formula & case & functional & remark & core-level C 1s binding-energy shift (relative to C bonded to 3 H and C in gaseous SiH2(NHtBu)2) [eV] & initial-state part of the C 1s shift (relative to C bonded to 3 H and C in gaseous SiH2(NHtBu)2) [eV] & final-state (screening) part of the C 1s shift (relative to C bonded to 3 H and C in gaseous SiH2(NHtBu)2) [eV] \\
\hline
β-Si3N4(0001) with 6.0 NH2 and 6.0 NH per nm² & C atom (in a molecule with no bond to the surface; bonded to 3 H and C; one of 6 alike) of intact adsorbed SiH2(NHtBu)2, coverage 0.67 per nm² & r2SCAN ΔSCF on r2SCAN+rVV10 geometries & not checked against measurements & -1.19 & -0.35 & -0.84 \\